Calculated properties

Within r2SCAN meta-GGA, Sc₂S₃ in Pnma, No. 62 (at 300 K) is found to have a phonon thermal conductivity of 2.3 W/(m K), a κ_L (isotopically pure) of 2.3 W/(m K), a lattice thermal conductivity of a polycrystal with 100 nm grains of 1.9 W/(m K), a lattice thermal diffusivity of 1.2 mm²/s, a C_V of 1.88 MJ/(m³ K) and a heat-capacity-weighted mean anharmonic linewidth relative to frequency (%) of 3.4. CoGe in Pnma (at 300 K) was studied in r2SCAN meta-GGA, where its phonon thermal conductivity along the a axis equals 20 W/(m K), its b-direction phonon thermal conductivity k_ph equals 15 W/(m K) and its c-axis lattice thermal conductivity equals 15 W/(m K). BiIn2Te4 in P4/nnc (at 300 K) was studied in r²SCAN+rVV10, where its phonon thermal conductivity equals 1.4 W/(m K), its κ_L (isotopically pure) equals 1.5 W/(m K), its lattice thermal conductivity of a polycrystal with 100 nm grains equals 0.94 W/(m K), its lattice thermal diffusivity equals 1.3 mm²/s, its C_V equals 1.12 MJ/(m³ K) and its heat-capacity-weighted mean anharmonic linewidth relative to frequency (%) equals 1.7. Within r²SCAN+rVV10, K3AcBi2S6 in C2/m (at 300 K) is found to have a phonon thermal conductivity of 1.4 W/(m K), a κ_L (isotopically pure) of 1.4 W/(m K), a lattice thermal conductivity of a polycrystal with 100 nm grains of 1.0 W/(m K), a lattice thermal diffusivity of 0.98 mm²/s, a C_V of 1.41 MJ/(m³ K) and a heat-capacity-weighted mean anharmonic linewidth relative to frequency (%) of 5.9. Ti₃Sn₇O₂₀ in Cmmm, No. 65 (at 600 K) was studied in r2SCAN meta-GGA, where its phonon thermal conductivity equals 7.6 W/(m K), its κ_L (isotopically pure) equals 7.7 W/(m K), its lattice thermal conductivity of a polycrystal with 100 nm grains equals 5.6 W/(m K), its lattice thermal diffusivity equals 2.3 mm²/s, its C_V equals 3.28 MJ/(m³ K) and its heat-capacity-weighted mean anharmonic linewidth relative to frequency (%) equals 3.4. Within r2SCAN meta-GGA, Y₃CuSnS₇ in P6₃, No. 173 (at 600 K) is found to have a phonon thermal conductivity along the a axis of 0.70 W/(m K), a b-direction phonon thermal conductivity k_ph of 0.70 W/(m K) and a c-axis lattice thermal conductivity of 0.80 W/(m K). Within r2SCAN meta-GGA, Ca₃GaN₃ in Cmcm, No. 63 (at 300 K) is found to have a phonon thermal conductivity of 5.4 W/(m K), a κ_L (isotopically pure) of 5.5 W/(m K), a lattice thermal conductivity of a polycrystal with 100 nm grains of 3.8 W/(m K), a lattice thermal diffusivity of 2.5 mm²/s, a C_V of 2.15 MJ/(m³ K) and a heat-capacity-weighted mean anharmonic linewidth relative to frequency (%) of 2.1. CsGdS₂ in R-3m, No. 166 (at 300 K) was studied in r²SCAN+rVV10, where its phonon thermal conductivity equals 3.8 W/(m K), its κ_L (isotopically pure) equals 3.9 W/(m K), its lattice thermal conductivity of a polycrystal with 100 nm grains equals 2.7 W/(m K), its lattice thermal diffusivity equals 2.8 mm²/s, its C_V equals 1.34 MJ/(m³ K) and its heat-capacity-weighted mean anharmonic linewidth relative to frequency (%) equals 1.6. Within r2SCAN meta-GGA, Sr2Al2SiO7 in P21 (at 600 K) is found to have a phonon thermal conductivity along the a axis of 1.7 W/(m K), a b-direction phonon thermal conductivity k_ph of 2.7 W/(m K) and a c-axis lattice thermal conductivity of 2.5 W/(m K). Cu₂BeSiSe₄ in I-42m, No. 121 (at 300 K) was studied in r2SCAN meta-GGA, where its phonon thermal conductivity along the a axis equals 8.7 W/(m K), its b-direction phonon thermal conductivity k_ph equals 8.7 W/(m K) and its c-axis lattice thermal conductivity equals 6.9 W/(m K). Within r²SCAN+rVV10, Nd₂TeS₂ in P-3m1, No. 164 (at 600 K) is found to have a phonon thermal conductivity of 1.9 W/(m K), a κ_L (isotopically pure) of 1.9 W/(m K), a lattice thermal conductivity of a polycrystal with 100 nm grains of 1.5 W/(m K), a lattice thermal diffusivity of 1.3 mm²/s, a C_V of 1.42 MJ/(m³ K) and a heat-capacity-weighted mean anharmonic linewidth relative to frequency (%) of 3.2. Within r²SCAN+U, CrVO3 in R3c (at 600 K) is found to have a phonon thermal conductivity along the a axis of 12 W/(m K), a b-direction phonon thermal conductivity k_ph of 12 W/(m K) and a c-axis lattice thermal conductivity of 13 W/(m K). Within r2SCAN meta-GGA, SrNb₈O₁₄ in Pbam, No. 55 (at 600 K) is found to have a phonon thermal conductivity of 2.0 W/(m K), a κ_L (isotopically pure) of 2.0 W/(m K), a lattice thermal conductivity of a polycrystal with 100 nm grains of 1.8 W/(m K), a lattice thermal diffusivity of 0.63 mm²/s, a C_V of 3.14 MJ/(m³ K) and a heat-capacity-weighted mean anharmonic linewidth relative to frequency (%) of 3.9. Within r2SCAN meta-GGA, BaMo2O4(PO4)2 in P21/c (at 300 K) is found to have a phonon thermal conductivity of 2.2 W/(m K), a κ_L (isotopically pure) of 2.3 W/(m K), a lattice thermal conductivity of a polycrystal with 100 nm grains of 1.8 W/(m K), a lattice thermal diffusivity of 1.1 mm²/s, a C_V of 2.07 MJ/(m³ K) and a heat-capacity-weighted mean anharmonic linewidth relative to frequency (%) of 1.9. NiRhTeO6 in P42nm (at 300 K) was studied in r²SCAN+U, where its phonon thermal conductivity along the a axis equals 25 W/(m K), its b-direction phonon thermal conductivity k_ph equals 25 W/(m K) and its c-axis lattice thermal conductivity equals 35 W/(m K). Bi3ScS6 in P21/m (at 300 K) was studied in r²SCAN+rVV10, where its phonon thermal conductivity equals 0.85 W/(m K), its κ_L (isotopically pure) equals 0.85 W/(m K), its lattice thermal conductivity of a polycrystal with 100 nm grains equals 0.79 W/(m K), its lattice thermal diffusivity equals 0.53 mm²/s, its C_V equals 1.61 MJ/(m³ K) and its heat-capacity-weighted mean anharmonic linewidth relative to frequency (%) equals 6.8. Zr₂Ni₂AlBi in I-42d, No. 122 (at 300 K) was studied in r2SCAN meta-GGA, where its phonon thermal conductivity along the a axis equals 9.3 W/(m K), its b-direction phonon thermal conductivity k_ph equals 9.3 W/(m K) and its c-axis lattice thermal conductivity equals 7.6 W/(m K). MgTiIr2 in Fm-3m (at 300 K) was studied in r2SCAN meta-GGA, where its phonon thermal conductivity equals 36 W/(m K), its κ_L (isotopically pure) equals 36 W/(m K), its lattice thermal conductivity of a polycrystal with 100 nm grains equals 16 W/(m K), its lattice thermal diffusivity equals 14 mm²/s, its C_V equals 2.57 MJ/(m³ K) and its heat-capacity-weighted mean anharmonic linewidth relative to frequency (%) equals 0.44. Within r2SCAN meta-GGA, In3O2F5 in Pnma (at 300 K) is found to have a phonon thermal conductivity along the a axis of 3.9 W/(m K), a b-direction phonon thermal conductivity k_ph of 2.2 W/(m K) and a c-axis lattice thermal conductivity of 3.0 W/(m K). Sr₃YCoO₆ in R-3c, No. 167 (at 600 K) was studied in r²SCAN+U, where its phonon thermal conductivity equals 3.8 W/(m K), its κ_L (isotopically pure) equals 3.8 W/(m K), its lattice thermal conductivity of a polycrystal with 100 nm grains equals 3.0 W/(m K), its lattice thermal diffusivity equals 1.3 mm²/s, its C_V equals 2.86 MJ/(m³ K) and its heat-capacity-weighted mean anharmonic linewidth relative to frequency (%) equals 3.3. rhombohedral double perovskite Sr₂CrOsO₆ (at 300 K) was studied in r²SCAN+U, where its phonon thermal conductivity equals 3.7 W/(m K), its κ_L (isotopically pure) equals 3.7 W/(m K), its lattice thermal conductivity of a polycrystal with 100 nm grains equals 3.3 W/(m K), its lattice thermal diffusivity equals 1.3 mm²/s, its C_V equals 2.76 MJ/(m³ K) and its heat-capacity-weighted mean anharmonic linewidth relative to frequency (%) equals 2.5. KLaP₂S₆ in P2₁/c, No. 14 (at 600 K) was studied in r2SCAN meta-GGA, where its phonon thermal conductivity equals 0.65 W/(m K), its κ_L (isotopically pure) equals 0.65 W/(m K), its lattice thermal conductivity of a polycrystal with 100 nm grains equals 0.58 W/(m K), its lattice thermal diffusivity equals 0.41 mm²/s, its C_V equals 1.60 MJ/(m³ K) and its heat-capacity-weighted mean anharmonic linewidth relative to frequency (%) equals 5.6. Eu2Sn2O7 in Fd-3m (at 600 K) was studied in r2SCAN meta-GGA, where its phonon thermal conductivity equals 3.9 W/(m K), its κ_L (isotopically pure) equals 3.9 W/(m K), its lattice thermal conductivity of a polycrystal with 100 nm grains equals 2.6 W/(m K), its lattice thermal diffusivity equals 1.3 mm²/s, its C_V equals 2.94 MJ/(m³ K) and its heat-capacity-weighted mean anharmonic linewidth relative to frequency (%) equals 4.2. Within r2SCAN meta-GGA, Ba2YAg5S6 in C2/m (at 300 K) is found to have a phonon thermal conductivity along the a axis of 0.58 W/(m K), a b-direction phonon thermal conductivity k_ph of 0.79 W/(m K) and a c-axis lattice thermal conductivity of 0.53 W/(m K). Within r2SCAN meta-GGA, Li₆Sr₃Nb₂O₁₁ in Pmma, No. 51 (at 300 K) is found to have a phonon thermal conductivity along the a axis of 2.5 W/(m K), a b-direction phonon thermal conductivity k_ph of 2.4 W/(m K) and a c-axis lattice thermal conductivity of 2.1 W/(m K). Within r²SCAN+U, ZnNi₂O₄ in I4₁/a, No. 88 (at 600 K) is found to have a phonon thermal conductivity of 9.7 W/(m K), a κ_L (isotopically pure) of 9.8 W/(m K), a lattice thermal conductivity of a polycrystal with 100 nm grains of 6.4 W/(m K), a lattice thermal diffusivity of 2.5 mm²/s, a C_V of 3.89 MJ/(m³ K) and a heat-capacity-weighted mean anharmonic linewidth relative to frequency (%) of 2.4. MgGeN2 in I-42d (at 600 K) was studied in r2SCAN meta-GGA, where its phonon thermal conductivity equals 30 W/(m K), its κ_L (isotopically pure) equals 31 W/(m K), its lattice thermal conductivity of a polycrystal with 100 nm grains equals 16 W/(m K), its lattice thermal diffusivity equals 9.4 mm²/s, its C_V equals 3.17 MJ/(m³ K) and its heat-capacity-weighted mean anharmonic linewidth relative to frequency (%) equals 0.90. Within r²SCAN+U, Ga₂CrSbO₈ in Cmmm, No. 65 (at 300 K) is found to have a phonon thermal conductivity of 13 W/(m K), a κ_L (isotopically pure) of 13 W/(m K), a lattice thermal conductivity of a polycrystal with 100 nm grains of 8.6 W/(m K), a lattice thermal diffusivity of 4.3 mm²/s, a C_V of 2.97 MJ/(m³ K) and a heat-capacity-weighted mean anharmonic linewidth relative to frequency (%) of 2.1. BaRuSbO6 in P312 (at 600 K) was studied in r2SCAN meta-GGA, where its phonon thermal conductivity along the a axis equals 3.9 W/(m K), its b-direction phonon thermal conductivity k_ph equals 3.9 W/(m K) and its c-axis lattice thermal conductivity equals 1.8 W/(m K). SrS2 in I4/mcm (at 300 K) was studied in r2SCAN meta-GGA, where its phonon thermal conductivity equals 4.7 W/(m K), its κ_L (isotopically pure) equals 4.7 W/(m K), its lattice thermal conductivity of a polycrystal with 100 nm grains equals 3.3 W/(m K), its lattice thermal diffusivity equals 2.9 mm²/s, its C_V equals 1.59 MJ/(m³ K) and its heat-capacity-weighted mean anharmonic linewidth relative to frequency (%) equals 1.9. BiGaCrO₆ in P4₂nm, No. 102 (at 300 K) was studied in r2SCAN meta-GGA, where its phonon thermal conductivity equals 7.7 W/(m K), its κ_L (isotopically pure) equals 7.8 W/(m K), its lattice thermal conductivity of a polycrystal with 100 nm grains equals 5.1 W/(m K), its lattice thermal diffusivity equals 2.7 mm²/s, its C_V equals 2.88 MJ/(m³ K) and its heat-capacity-weighted mean anharmonic linewidth relative to frequency (%) equals 2.0. Within r2SCAN meta-GGA, ScNbO₄ in Pnc2, No. 30 (at 600 K) is found to have a phonon thermal conductivity of 4.0 W/(m K), a κ_L (isotopically pure) of 4.0 W/(m K), a lattice thermal conductivity of a polycrystal with 100 nm grains of 3.3 W/(m K), a lattice thermal diffusivity of 1.2 mm²/s, a C_V of 3.27 MJ/(m³ K) and a heat-capacity-weighted mean anharmonic linewidth relative to frequency (%) of 4.2.